Computed values

r2SCAN gives a neutral Pd-on-Cu antisite defect (PdCu) in ScPdCu intermetallic [Cmcm] (supercell size: 36 atoms) an average outward displacement of the defect's nearest neighbors of 0.023 Å and a largest displacement of a host atom of 0.083 Å.

r2SCAN+D3(BJ) gives a neutral Br vacancy (site 2 of 2) in TiBr2 [C2/m] (36-atom cell) an average outward displacement of the defect's nearest neighbors of -0.053 Å and a largest displacement of a host atom of 0.116 Å.

r2SCAN predicts that a neutral As vacancy (site 8 of 8) in In3Ga5As8 [P1] (32-atom cell) has an average outward displacement of the defect's nearest neighbors of -0.212 Å and a largest displacement of a host atom of 0.887 Å.

HSE06 gives a neutral Te vacancy (VTe) (site 4 of 7) in ordered CdSe0.125Te0.875 [R3m] (supercell size: 48 atoms) an average outward displacement of the defect's nearest neighbors of -0.392 Å and a largest displacement of a host atom of 0.806 Å.